DFT results

| Compound | Case | Functional | Ionisation energy [eV] |
|---|---|---|---|
| ZnTe | (10-10) film, thickness ≈ 11 Å | DFT-HSE06 | 5.6 |